With PBE+D4, we obtain for rhombohedral Al2AsP (R3m) (-0.75% uniaxial strain along [11-20]) a strain energy per atom of 0.451 meV per atom and a tension-positive uniaxial stress of -0.907 GPa.
Calculations on monoclinic GeO8Si3 (P2/m) (-0.8% uniaxial strain along [100]) with rigid-ion Morse (force field) yield a strain energy per atom of 0.626 meV per atom and a tension-positive uniaxial stress of -2.949 GPa.
With MACE-MPA-0+D3(BJ) (machine-learned potential), we obtain for rhombohedral tetraaluminium tricarbide (+4.5% biaxial strain in the (11-20) plane, other dimensions held) a strain energy per atom of 53.49 meV per atom and an average in-plane stress (σxx + σyy)/2 (tensile > 0) of 14.93 GPa.
With PET-OMat-S (machine-learned potential), we obtain for monoclinic GeO8Si2W (C2/m) (+1% uniaxial strain along [010], other dimensions held) a strain energy per atom of 1.498 meV per atom and a tension-positive uniaxial stress of 5.069 GPa.